Simulation summary

rev-vdW-DF2 predicts that the reaction IrCl3* + H* → IrCl2* + HCl* on Si-terminated IrSi(011) (axes b < a < c) precovered with 12.7 H per nm² (1.57 nm² cell) (remark: the layer rearranges into a higher form than its reference, and a lower one may exist; a lower path may have been missed) has a dTS(Ir-Cl), breaking bond of 3.40 angstrom, a transition-state Cl–H distance for the bond being formed of 1.50 angstrom, an imaginary frequency of the transition state (magnitude, rigid slab) of 367 1/cm, a q_ads(TS), net Bader charge of -1.24 e and a ΔZPE‡ (forward) of -0.12 eV.